Simulation summary

formula & symmetry & system & theory & calculated energy gap [eV] \\
\hline
C₃S₂ & Cmce, #64 & [100], [010] shear strain component = +4.5% & HSE06+D3 & 2.9 \\